DFT results

| Formula | System | Functional | Remark | Highest occupied level of the slab (before the step, relative to vacuum) [eV] | Lowest unoccupied level of the slab (before the step, relative to vacuum) [eV] |
|---|---|---|---|---|---|
| H-terminated Ge(111) (one H per surface Ge atom) | etch step (*Ge)GeF3 + HCl(g) → *GeH + GeClF3(g) (HCl breaking the last Ge-Ge back bond; once the site has reacted with 2 HF), computational cell spanning 1.25 nm² in the surface plane | r²SCAN+rVV10 | its k-points omit Γ, so the gap may be too wide | -5.44 | -3.98 |